DFT results

Hg₂SeCl₂ in I4̄m2, no. 119
functional: r2SCAN meta-GGA
V/N: 29 Å^3/atom

tetragonal AgTmTe₂
functional: r2SCAN+rVV10
V/N: 28 Å^3/atom